[DD-PBE0 on HSE06 geometries] hafnium dioxide [Pca2_1, no. 29], Ta–Sc complex (Ta_{Hf}–Sc_{Hf}), charge -1, spin 1/2, about C1 symmetry, nucleus: Hf with 7 O at 2.04 to 2.23 Å, 3.45 Å from the atom with the most spin (remark: hardly checked against measurements for such a metal; the electron may be partly the host's own; the isotropic part lacks core polarization): A_iso(¹⁷⁷Hf) = 18.1 MHz, ¹⁷⁷Hf anisotropic hyperfine parameter b (A∥ = a + 2b) = -0.38 MHz